Computed values

harmonic transition-state theory on RPBE//rev-vdW-DF2 predicts that the reaction NiI2* → NiI* + I* on Ni-terminated δ-Ni2Si(100) (axes b < a < c) (remark: no saddle, as the path falls straight to the products) has a log10 of the forward rate constant in s⁻¹ (200 °C) of 12.8, a log10 of the forward rate constant in s⁻¹ (300 °C) of 12.7, a log10 of the forward rate constant in s⁻¹ (400 °C) of 12.7 and a log10 of the backward rate constant in s⁻¹ (300 °C, per site at unit coverages) of 10.1. r²SCAN-D4//ωB97X-D3(BJ) gives the gas-phase dissociative ionization e⁻ + Ni(EtCp)(OH) → Ni(OH)⁺ + EtCp + 2 e⁻ (remark: not checked against measurements) a thermochemical threshold energy at 0 K of 11.94 eV. PBE0-D3(BJ)//ωB97X-D3(BJ) gives the electron-attachment-induced fragmentation of vapor-phase SbH$_{2}$Br into SbH$_{2}$⁻ and neutral Br (remark: not checked against measurements) a thermochemical threshold energy at 0 K of 1.42 eV. harmonic transition-state theory on optB88-vdW//rev-vdW-DF2 gives the elementary step *CH$_{2}$NH → *CHNH + *H over Sc/Si-terminated ScSi(010) (lattice parameters ordered c < a < b) (remark: the same calculation in rev-vdW-DF2 missed its lab check on barriers) a log10 of the forward rate constant in s⁻¹ (200 °C) of 6.6, a log10 of the forward rate constant in s⁻¹ (300 °C) of 7.8, a log10 of the forward rate constant in s⁻¹ (400 °C) of 8.6, a log10 of the backward rate constant in s⁻¹ (300 °C, per site at unit coverages) of 6.8 and a log10 of the reaction probability per collision from the gas (300 °C) of 0.0. r²SCAN+rVV10 gives a freestanding ZrO$_{2}$ membrane with (011) faces and 8 cation layers, derived from the polar oIII polymorph (Pca2_1) (biaxially strained by -1.5%, bare surfaces, polar axis [001], surface polarity assigned as cut) (remark: not checked against measurements; the film left that phase as it relaxed, and what it became depends on the search) a spacing between cation layers 1 and 2 (counted from the polarization's positive face) of 1.186 Å, a spacing between cation layers 2 and 3 (counted from the polarization's positive face) of 2.499 Å, a spacing between cation layers 3 and 4 (counted from the polarization's positive face) of 1.338 Å, a spacing between cation layers 4 and 5 (counted from the polarization's positive face) of 2.393 Å, a spacing between cation layers 5 and 6 (counted from the polarization's positive face) of 1.337 Å and a spacing between cation layers 6 and 7 (counted from the polarization's positive face) of 2.500 Å. G₀W₀@r²SCAN + r²SCAN relaxation energies gives Na on Si's site in diamond cubic Si (space group Fd-3m) (remark: not converged with the cell's size; not checked against measurements) a transition level above valence band (+1/0) of 0.52 eV and a transition level above valence band (0/-1) of 1.08 eV. In the lab, Si (Fd-3m) shows a defect level below the conduction band of 0.0315 eV (for Na, donor, electrical). DFT (r2SCAN) gives a Ga atom (bonded to 4 O; 3.50 Å from the defect) at an O vacancy holding two H (charge 0; as two H on metals; the missing O was bonded to 3 In; nearest metals In at 2.0 Å, In at 2.4 Å, In at 2.5 Å, In at 2.6 Å and In at 3.1 Å) in amorphous In-Ga-Zn-O (In:Ga:Zn = 5:1:6) (remark: such values missed their lab check; a learned potential made the glass; includes a lasting rearrangement of the glass) a quadrupole coupling C_Q of ⁷¹Ga of 18.2 MHz and a field-gradient asymmetry η of 0.85. LAK on r²SCAN geometries predicts that an O atom (bonded to 1 In and 2 Ga; 2.66 Å from the defect) at interstitial H (charge -1; as a hydroxyl; nearest metals Ga at 2.4 Å, In at 2.4 Å, Ga at 2.6 Å, Ga at 2.7 Å and Ga at 3.3 Å) in amorphous In-Ga-Zn-O (In:Ga:Zn = 1:4:1) (remark: such values missed their lab check; a learned potential made the glass; metals trap two of the electrons, and in HSE06 such forms are almost never as stable as charge +1; includes a lasting rearrangement of the glass) has a quadrupole coupling C_Q of ¹⁷O of 5.59 MHz. PBE0-D3(BJ)//ωB97X-D3(BJ) predicts that the formation of MoOBr$_{2}$ and CO$_{2}$ from MoO$_{2}$Br$_{2}$ and CO by gas-phase O-atom transfer (remark: the same calculation in ωB97M-V missed its lab check on transition metals' reaction enthalpies) has a reaction enthalpy at 298 K of 11.2 kJ/mol. r²SCAN+rVV10 predicts that one Pb atom on free-standing monolayer h-BN with a single B vacancy whose 3 rim atoms are replaced by O (remark: this method missed its lab check) has a binding energy (at its deepest site, against the free atom, positive if bound) of 0.64 eV, an energy relative to the free atom (at the transition state for passing through) of 5.34 eV, an energy relative to bulk Pb (at its deepest site) of 2.46 eV, an energy relative to bulk Pb (at the transition state for passing through) of 8.44 eV, an energy relative to an adatom on the pristine sheet (at its deepest site) of -0.11 eV and an energy relative to an adatom on the pristine sheet (at the transition state for passing through) of 5.87 eV. transition-state theory on HSE06-D3(BJ)//r²SCAN+rVV10 with a ωB97M-V cluster correction gives the reaction GeCl2(g) → GeCl2* (addition to dangling bonds; the Ge atom bridges the two sites) at two bonded surface atoms (bare Ge and bare Ge) on otherwise H-passivated Si(110) surface (lateral cell area of 1.25 nm²) (remark: r2SCAN+rVV10 missed its lab check on barriers; a barrierless path may exist) a log10 of the rate of crossing the barrier in s⁻¹ (from the gas at 1 Torr, per free site, 600 °C) of 4.0, a log10 of the rate of crossing the barrier in s⁻¹ (from the gas at 1 Torr, per free site, 800 °C) of 3.6, a log10 of the rate of crossing the barrier in s⁻¹ (from the gas at 1 Torr, per free site, 1000 °C) of 3.3, a log10 of the rate constant of crossing the barrier in s⁻¹ (from the adsorbed state, 400 °C) of 10.7, a log10 of the rate constant of crossing the barrier in s⁻¹ (from the adsorbed state, 600 °C) of 11.1 and a log10 of the rate constant of crossing the barrier in s⁻¹ (from the adsorbed state, 800 °C) of 11.3. harmonic transition-state theory on r²SCAN+rVV10//rev-vdW-DF2 predicts that the reaction Ru(C6H6)(chd)* → Ru(chd)* + C6H6* on Ru(10-15) (chd: 1,3-cyclohexadiene) (remark: the same calculation in rev-vdW-DF2 missed its lab check on barriers; no saddle, as the path falls straight to the products) has a log10 of the forward rate constant in s⁻¹ (200 °C) of 11.1, a log10 of the forward rate constant in s⁻¹ (300 °C) of 11.5, a log10 of the forward rate constant in s⁻¹ (400 °C) of 11.8, a log10 of the backward rate constant in s⁻¹ (300 °C, per site at unit coverages) of -6.4 and a log10 of the reaction probability per collision from the gas (300 °C) of 0.0. r²SCAN+SOC + Boltzmann transport with a constant mean free path gives TaNi3 (space group P21/m) (r2SCAN structure, axes a < b < c) (remark: the same calculation in r2SCAN missed its lab check; the mean Hall coefficient's sign depends on the scattering that is assumed; so anisotropic that a polycrystal's value can lie far from the mean) an ordinary weak-field Hall coefficient at 295 K (negative if electron-like) (averaged over directions) of -0.386 ×10⁻¹⁰ m³/C. harmonic transition-state theory on r²SCAN+rVV10//rev-vdW-DF2 predicts that the elementary step CH* -> C* + H* on the Mo(110) surface (remark: the same calculation in rev-vdW-DF2 missed its lab check on barriers) has a log10 of the forward rate constant in s⁻¹ (200 °C) of 1.5, a log10 of the forward rate constant in s⁻¹ (300 °C) of 3.5, a log10 of the forward rate constant in s⁻¹ (400 °C) of 4.9 and a log10 of the backward rate constant in s⁻¹ (300 °C, per site at unit coverages) of 2.7. DFT (r2SCAN) gives an aluminum–oxygen divacancy in rhombohedral lanthanum aluminum oxide (space group R$\bar{3}$c, rhombohedral) (charge -1, atom: Al with 6 O at 1.82 to 1.92 Å, 3.8 Å from the defect) a Bader charge of Al (ground state) of 2.51 e and a change in the Bader charge of Al (from the perfect crystal) of -0.01 e. DFT (r2SCAN) gives an interstitial O atom in diamond (carbon) (charge 0, C2 symmetry, atom: the defect's O, with 2 C as neighbours) an on-site force constant (stiffest axis, with all other atoms held) of 147.3 eV/Å², an on-site force constant (middle axis, with all other atoms held) of 33.9 eV/Å² and an on-site force constant (softest axis, with all other atoms held) of 5.54 eV/Å². r²SCAN ΔSCF gives Ca on Ga's site in beta-Ga2O3 (space group C2/m) (charge -1, on the Ga site with 6 O at 1.94 to 2.07 Å, atom: O with 2 Ga at 1.79 Å and 1 Ca at 2.16 Å, 2.2 Å from the defect) (remark: such values missed their lab check) a core-level O 1s binding-energy shift (relative to the same site in the perfect crystal) of -1.06 eV, a core-level O 1s binding-energy shift (relative to the mean over O's sites in the perfect crystal) of -0.94 eV, an initial-state part of the O 1s shift (relative to the same site in the perfect crystal) of -1.20 eV and a final-state (screening) part of the O 1s shift (relative to the same site in the perfect crystal) of 0.14 eV. rev-vdW-DF2 on r²SCAN+rVV10 geometries gives the reaction Si-C + H2O → Si-OH + H-C of one molecule with one Si-C bond in carbon-bridged OSG (SiCOH) with bridging CH$_{2}$:O = 1:3 (model Si$_{32}$C$_{16}$O$_{48}$H$_{32}$) (a single typical 1.87 Å bond between the attacked Si (bound to 2 O, 2 C) and the leaving C (bound to 2 H, 2 Si, angles to the bond 108°, 108°, 120°)) (remark: not checked against measurements; the glass is a bond-switching model) an energy of the molecule beside the bond before it reacts (relative to the free gas and the empty glass) of -0.35 eV. harmonic transition-state theory on optB88-vdW//rev-vdW-DF2 predicts that the reaction SiCl3* → SiCl2* + Cl* on Si-terminated CoSi2(111) (remark: the same calculation in rev-vdW-DF2 missed its lab check on barriers) has a log10 of the forward rate constant in s⁻¹ (200 °C) of 8.6, a log10 of the forward rate constant in s⁻¹ (300 °C) of 9.3, a log10 of the forward rate constant in s⁻¹ (400 °C) of 9.8 and a log10 of the backward rate constant in s⁻¹ (300 °C, per site at unit coverages) of 10.5. ωB97M-V//ωB97X-D3(BJ) gives the gas-phase addition of HCl to MoO$_{2}$Br$_{2}$ to form MoO(OH)Br$_{2}$Cl (remark: not checked against measurements) a reaction enthalpy at 298 K of 11.5 kJ/mol, a Gibbs energy of reaction at 100 °C and 1 bar of 61.4 kJ/mol, a Gibbs energy of reaction at 200 °C and 1 bar of 74.9 kJ/mol, a Gibbs energy of reaction at 300 °C and 1 bar of 88.3 kJ/mol and a Gibbs energy of reaction at 400 °C and 1 bar of 101.6 kJ/mol. DFT (r2SCAN) gives a Ba substitutional on Hf paired with an interstitial H atom in baddeleyite-type hafnium dioxide (charge -3, C1 symmetry, local vibrational mode: the 3rd highest of 3) (remark: may depend on the cell's size and k-points) an isotope shift of the harmonic wavenumber (¹⁸O in place of ¹⁶O at an O 2.28 Å from the defect's H) of -4.3 cm-1. DFT (LDA) gives a 5-layer stack of MoS2 in AbA BcB AbA BcB CaC stacking (site order: bottom to top, uppercase = anion) (remark: not checked against measurements) a mean electrostatic potential at layer 2's atoms minus layer 1's (from the bottom) of -66.5 mV, a mean electrostatic potential at layer 3's atoms minus layer 2's (from the bottom) of 78.3 mV, a mean electrostatic potential at layer 4's atoms minus layer 3's (from the bottom) of -80.8 mV and a mean electrostatic potential at layer 5's atoms minus layer 4's (from the bottom) of -96.4 mV. optB88-vdW//r²SCAN+rVV10 gives an inhibitor layer of hexafluoroacetylacetone (enol) (bound by Hhfac → C5HO2F6* + ½ H2) on bare Cu(111) (1.48 nm² cell) (remark: r2SCAN+rVV10 missed its lab check on layers' densities and losses) a reaction energy per added molecule (from 0 to 0.7 per nm²) of -0.47 eV, a reaction energy per added molecule (from 0.7 to 1.3 per nm²) of -0.84 eV, a reaction energy per added molecule (from 1.3 to 2 per nm²) of -1.08 eV, a reaction energy per added molecule (from 2 to 2.7 per nm²) of -0.70 eV and a reaction energy per added molecule (from 2.7 to 3.4 per nm²) of 0.82 eV. r²SCAN + Boltzmann transport gives Si-terminated B20 CoSi(201) with a flat, clean surface (slab cut with (Si) as the second layer, 0.37 Å beneath the top one, primitive surface mesh) (remark: this method missed its lab check on pure metals; leaves out conduction by topological surface states; a lower electronic state was found but not used) a diffuseness 1 - p of electron scattering (share of drift momentum lost, 0 if specular) of 0.280, an added resistivity times thickness per surface of a thick film (averaged over current directions) of 58.24 μΩ cm nm, an added resistivity times thickness per surface of a thick film (current along [010]) of 32.99 μΩ cm nm, an added resistivity times thickness per surface of a thick film (current along [10-2]) of 83.28 μΩ cm nm, a diffuseness 1 - p of electron scattering (share of drift momentum lost, 0 if specular) (before relaxation) of 0.262 and an added resistivity times thickness per surface of a thick film (if it were fully diffuse) of 207.92 μΩ cm nm.